{"compound": "Cu2MgSiSe2S2", "space_group": "Pmn21", "system": "(010) surface", "method": "r2SCAN+rVV10", "ionisation energy [eV]": 5.12}
{"compound": "Hf3N", "space_group": "R-3c", "method": "the Boltzmann equation for a metal (on r2SCAN's electron-phonon coupling, with PBEsol's spin-orbit correction)", "electron MFP at 300 K [nm]": 2.4, "intrinsic (phonon-limited) resistivity ρ at 300 K [μΩ-cm]": 78.73, "r2SCAN resistivity of a square wire of width 8 nm at 300 K, including any spin-orbit correction [μΩ-cm]": 62.8, "r2SCAN Drude scattering time τ of electrons at 300 K, including any SOC correction [fs]": 7.6, "r2SCAN electrical resistivity anisotropy ratio (max/min, including any SOC correction)": 2.09, "r2SCAN electron-phonon resistivity at 300 K in the lowest-resistivity direction, including any SOC correction [μΩ-cm]": 51.32}